Simulation summary

crystal  symmetry  system  functional  remark  formation energy per atom [eV atom⁻¹]
tetragonal Sr₂TiMnO₆  P4/mmm  -  PBEsol  not the ground state  -2.83
monoclinic Sr₃MnAlO₆  C2/c  -  PBE+U  -  -2.93
cubic Ti₂VPt  Fm-3m  -  PET-OMat-S (machine-learned potential)  -  -0.51
monoclinic ordered Sn₀.₂₅Ge₀.₇₅Se  Cm  -  PET-OMAD-S (machine-learned potential)  -  -0.29
orthorhombic NiGe  Pnma  -  PET-OMat-S (machine-learned potential)  -  -0.29
trigonal GeSi₁₄C  P3m1  -  r²SCAN  doubtful: it includes the strain energy of another functional's geometry  0.15
Sc4InGaN6  Pm  -  PW91  doubtful: it includes the strain energy of another functional's geometry  -1.21
orthorhombic ordered InP₀.₇₅As₀.₂₅  Amm2  -  PBEsol  -  -0.20
CdRuP2  R3m  -  vdW-DF  -  0.03
LaPd2As2  I4/mmm  -  r²SCAN  -  -1.00
triclinic Pb₄AsTe₂Br  P1  P1 configuration  LDA  doubtful: it includes the strain energy of another functional's geometry  -0.37
rhombohedral ordered RuGe₀.₇₅Si₀.₂₅  R3  -  PBEsol  doubtful: it includes the strain energy of another functional's geometry  -0.40